Simulation summary

When an ultrathin sheet of In₃Ga₃SSe₅ in Cm (1-layer-thick film) is calculated with HSE06+D3, the mean distance to the nearest neighbour is 2.489 Å, the height between the outermost atoms is 5.419 Å, the lattice constant a is 3.852 Å and the lattice constant b is 20.08 Å.
When the AgBiF₄(101) surface in P4/mmm (6.5 Å thick film) is calculated with vdW-DF3-opt2, the electron affinity is 4.1 eV.
When the AgCd₂AlSe₄(100) surface in I4̄2m (12.0 Å thick film) is calculated with r2SCAN+D3(BJ)-ATM (remark: doubtful: it includes the strain energy of another functional's geometry), the surface energy is 0.7 J/m².
When YPd2Sb in P63/mmc is calculated with DFT-PBEsol, the density of states within about 0.4 eV of the Fermi level is 0.557 states/eV per atom.